Formula  Symmetry  Functional  Result
Mg5Al2Sb6  Pbam  r2SCAN+rVV10  3p-projected electron count per Al site in the occupied bands 2.0; 5s-projected electron count per Sb site in the occupied bands 1.7; mean energy of the filled antimony 5s states measured from the Fermi level -9.56 eV; 5p-projected electron count per Sb site in the occupied bands 4.3; mean energy of the filled antimony 5p states measured from the Fermi level -2.86 eV
Tl$_{2}$CdFeF$_{6}$  Immm  r2SCAN+U  mean atomic spin moment of iron including its induced spin density 4 μB